r2SCAN + SOC gives BaTiO3 (P21/m) a valence spin splitting of 0.00 meV, a valence spin splitting coefficient α of 0.00 eV Å, a conduction spin splitting of 0.00 meV and a conduction spin splitting coefficient α of 0.00 eV Å.
r2SCAN + SOC gives K2TlInCl6 (R3) a valence spin splitting of 0.00 meV, a conduction spin splitting of 0.00 meV and a conduction spin splitting coefficient α of 0.11 eV Å.
r2SCAN + SOC predicts that C12H6O4S2 (P21/c) has a valence spin splitting of 0.00 meV, a valence spin splitting coefficient α of 0.00 eV Å, a conduction spin splitting of 0.00 meV and a conduction spin splitting coefficient α of 0.00 eV Å.
r2SCAN + SOC gives Bi2OS2 (Ibam) a valence spin splitting of 0.00 meV, a valence spin splitting coefficient α of 0.00 eV Å, a conduction spin splitting of 0.00 meV and a conduction spin splitting coefficient α of 0.00 eV Å.
r2SCAN + SOC gives WO3 (P21/c) a valence spin splitting of 0.00 meV, a valence spin splitting coefficient α of 0.00 eV Å, a conduction spin splitting of 0.00 meV and a conduction spin splitting coefficient α of 0.00 eV Å.
r2SCAN + SOC gives K2Li2ZrO4 (C2/m) a valence spin splitting of 0.00 meV, a valence spin splitting coefficient α of 0.00 eV Å, a conduction spin splitting of 0.00 meV and a conduction spin splitting coefficient α of 0.00 eV Å.
r2SCAN + SOC gives C30H22Cl2N2O4Pt (P-1) a valence spin splitting of 0.00 meV, a valence spin splitting coefficient α of 0.00 eV Å, a conduction spin splitting of 0.00 meV and a conduction spin splitting coefficient α of 0.00 eV Å.
r2SCAN + SOC gives FrAgCu2Cl4 (I222) a valence spin splitting of 1 meV and a conduction spin splitting of 0.00 meV.
r2SCAN + SOC gives Ca2RuP4 (P21/c) a valence spin splitting of 0.00 meV, a valence spin splitting coefficient α of 0.00 eV Å, a conduction spin splitting of 0.00 meV and a conduction spin splitting coefficient α of 0.00 eV Å.
r2SCAN + SOC predicts that CaPb4S5 (Immm) has a valence spin splitting of 0.00 meV, a valence spin splitting coefficient α of 0.00 eV Å, a conduction spin splitting of 0.00 meV and a conduction spin splitting coefficient α of 0.00 eV Å.
r2SCAN + SOC gives Ba5(BO3)3F (Pnma) a valence spin splitting of 0.00 meV, a valence spin splitting coefficient α of 0.00 eV Å, a conduction spin splitting of 0.00 meV and a conduction spin splitting coefficient α of 0.00 eV Å.
r2SCAN + SOC predicts that BaAuSF (Cmme) has a valence spin splitting of 0.00 meV, a valence spin splitting coefficient α of 0.00 eV Å, a conduction spin splitting of 0.00 meV and a conduction spin splitting coefficient α of 0.00 eV Å.
r2SCAN + SOC gives NaTl3Nb4O9(PO4)2 (Ama2) a valence spin splitting of 3 meV and a conduction spin splitting of 0.00 meV.
r2SCAN + SOC predicts that NbHSe2 (R3m) has a valence spin splitting of 2 meV and a conduction spin splitting of 12 meV.
r2SCAN + SOC predicts that SrTe3 (P-421m) has a valence spin splitting of 15 meV, a valence spin splitting coefficient α of 0.17 eV Å and a conduction spin splitting of 45 meV.
r2SCAN + SOC predicts that double perovskite Sr2CaWO6 (P21/c) has a valence spin splitting of 0.00 meV, a valence spin splitting coefficient α of 0.00 eV Å, a conduction spin splitting of 0.00 meV and a conduction spin splitting coefficient α of 0.00 eV Å.
r2SCAN + SOC gives Rb2Se2 (P-62m) a valence spin splitting of 0.00 meV and a conduction spin splitting of 0.00 meV.
r2SCAN + SOC predicts that CaZr2TeO8 (Cmmm) has a valence spin splitting of 0.00 meV, a valence spin splitting coefficient α of 0.00 eV Å, a conduction spin splitting of 0.00 meV and a conduction spin splitting coefficient α of 0.00 eV Å.
r2SCAN + SOC gives Sr2OTe (P4/nmm) a valence spin splitting of 0.00 meV, a valence spin splitting coefficient α of 0.00 eV Å, a conduction spin splitting of 0.00 meV and a conduction spin splitting coefficient α of 0.00 eV Å.
r2SCAN + SOC gives KAuP2 (C2/c) a valence spin splitting of 0.00 meV, a valence spin splitting coefficient α of 0.00 eV Å, a conduction spin splitting of 0.00 meV and a conduction spin splitting coefficient α of 0.00 eV Å.
r2SCAN + SOC gives C12H10N2O7S2Zn2 (P-1) a valence spin splitting of 0.00 meV, a valence spin splitting coefficient α of 0.00 eV Å, a conduction spin splitting of 0.00 meV and a conduction spin splitting coefficient α of 0.00 eV Å.
r2SCAN + SOC gives YBiO3 (R-3) a valence spin splitting of 0.00 meV, a valence spin splitting coefficient α of 0.00 eV Å, a conduction spin splitting of 0.00 meV and a conduction spin splitting coefficient α of 0.00 eV Å.
r2SCAN + SOC gives TlAlSiO4 (Pnma) a valence spin splitting of 0.00 meV, a valence spin splitting coefficient α of 0.00 eV Å, a conduction spin splitting of 0.00 meV and a conduction spin splitting coefficient α of 0.00 eV Å.
r2SCAN + SOC gives C11H19N3O6 (P-1) a valence spin splitting of 0.00 meV, a valence spin splitting coefficient α of 0.00 eV Å, a conduction spin splitting of 0.00 meV and a conduction spin splitting coefficient α of 0.00 eV Å.